Calculated properties

In-doped wurtzite GaN with In on 4.17% of cation sites, zero pressure, one Ga46In2N48 SQS, single-domain state by LDA (remark: not checked against measurements) -> 33 component of the piezoelectric stress tensor e 0.83 C/m², 31 component of the piezoelectric stress tensor e -0.47 C/m², 15 component of the piezoelectric stress tensor e -0.33 C/m², e31,f piezoelectric coefficient of a substrate-clamped film -0.68 C/m²
polar orthorhombic ZrO2 containing Sn on 6.25% of cation sites and uncompensated V_O on 1.56% of O sites, zero stress, single Zr30Sn2O63 SQS, single domain, axis 1 ∥ long axis, axis 3 ∥ P (fluorite reference) by r2SCAN (remark: not checked against measurements) -> 33 component of the piezoelectric stress tensor e -1.49 C/m², 31 component of the piezoelectric stress tensor e -2.37 C/m², 32 component of the piezoelectric stress tensor e -2.12 C/m², 15 component of the piezoelectric stress tensor e -0.39 C/m², 24 component of the piezoelectric stress tensor e 0.67 C/m²